Calculations on the reaction [C9H15N2]* + HfCl4 → Cl* + [C9H15N2]HfCl3* at a full inhibitor layer of 1,3-diisopropylimidazol-2-ylidene (bound by IiPr → C9H15N2* + ½ H2; 1.9 per nm²) on bare Ru(0001) (1.57 nm² cell, gas at 10 Pa) with transition-state theory on optB88-vdW//r²SCAN+rVV10 (remark: not checked against measurements; with estimated vibrations) yield a log10 of the net rate per site in s⁻¹, ignoring competing reactions (150 °C) of -21.1, a log10 of the net rate per site in s⁻¹, ignoring competing reactions (250 °C) of -17.2 and a log10 of the net rate per site in s⁻¹, ignoring competing reactions (350 °C) of -15.0.

Calculations on the reaction [C6H5N]H* + MoO2Cl2 → [C6H5N]MoO2Cl* + HCl at a full inhibitor layer of aniline (bound by aniline → C6H6N* + H*; 1.7 per nm²), less one molecule per cell, on clean amorphous HfO2 (surface cell area 1.19 nm², p = 10 Pa) with transition-state theory on r²SCAN+rVV10 (remark: not checked against measurements; one patch of a glass that a learned potential made; the reference layer relaxed to a lower form; with estimated vibrations) yield a log10 of the net rate per site in s⁻¹, ignoring competing reactions (250 °C) of 3.3, a log10 of the net rate per site in s⁻¹, ignoring competing reactions (400 °C) of 4.2 and a log10 of the net rate per site in s⁻¹, ignoring competing reactions (550 °C) of 4.1.